Calculated properties

formula & symmetry & theory & result \\
\hline
La4Sb2O & I4/mmm & r2SCAN+rVV10 & ħω_p 2.88 eV; RMS Fermi velocity 3.57 ×10⁵ m/s; ρλ 23.3 ×10⁻¹⁶ Ω m²; smallest principal plasma frequency 2.26 eV; maximum plasma frequency 3.15 eV; product of resistivity and electron mean free path along the most favourable axis 20.9 ×10⁻¹⁶ Ω m² \\
FeGaCl6 & #8 & r2SCAN+U+rVV10 & E_form -1.11 eV atom⁻¹ \\
SrPdAs & I41md & r²SCAN & reflectance at 450 nm 33 %; reflectance at 550 nm 42 %; reflectance at 633 nm 42 %; reflectance at 650 nm 41 % \\
Zr4C3 & C2/m & r²SCAN & worst-axis resistivity scaling figure of merit ρ0 × λ 29.0 ×10⁻¹⁶ Ω m² \\
Zr2MnGe2 & #12 & r²SCAN & d(log moment)/d(log volume) 1.13; bulk modulus 124 GPa \\
TiTaC & #12 & r²SCAN & E_form -0.69 eV atom⁻¹ \\
Y5Cu4Ag & P4/mmm & r²SCAN & second-order elastic constant C11 121 GPa; second-order elastic constant C12 49.4 GPa; second-order elastic constant C13 51.8 GPa; second-order elastic constant C33 120 GPa; second-order elastic constant C44 36.3 GPa; second-order elastic constant C66 36.1 GPa \\
Cr2RhPuO8 & Cmmm & r2SCAN+U & magnetic moment 0.58 μB per atom \\
Fr2NbAt6 & #139 & r2SCAN+rVV10 & electron effective mass m* 1.70 m0 \\
C20H30N2O6P2 & #2 & r2SCAN+rVV10 & number of electrons in occupied 2p states per O atom 4.8; normalized first moment of the occupied O 2p projected density of states about the VBM -3.40 eV; number of electrons in occupied 2p states per N atom 3.6; normalized first moment of the occupied N 2p projected density of states about the VBM -2.96 eV \\
Pt4CuSn & #12 & r²SCAN & worst-axis resistivity scaling figure of merit ρ0 × λ 11.6 ×10⁻¹⁶ Ω m² \\
MnBrF & #11 & HSE06 & calculated minimum direct energy gap 4.57 eV \\
VAu7 & #225 & r²SCAN & V/N 17.4 Å3/atom \\
Ti3CSe3 & P21/m & r²SCAN & minimum Ti–C interatomic distance 2.11 Å; minimum Ti–Se interatomic distance 2.48 Å \\
FePdSi & #129 & r²SCAN & V/N 13.0 Å3/atom \\
Ba6As2PCl3 & #12 & r2SCAN+rVV10 & ΔE(VB1–VB2) 0.00 eV \\